Calculated properties

Compound; Symmetry; Case; Functional; Remark; Result
Zr2PdH2; -; (100)-oriented film, thickness of about 8 Å, with substitution of the outermost H by F; r2SCAN; -; vacuum work function 3.60 eV
monoclinic NaAsS2; C2/c; (001) surface plane, thickness t = 13.7 Å; LDA; -; conduction band minimum below the vacuum level 4.27 eV
triclinic In3Ga2AsSb4; P1; point defect Mg_In (next to 1 As and 3 Sb), sublattice concentration 1/9; r2SCAN+rVV10; doubtful; substitutional energy -0.06 eV
monoclinic CaTi2WO8; C2/m; (010) surface plane, thickness t = 9.6 Å; PBEsol; -; surface formation energy 0.93 J m-2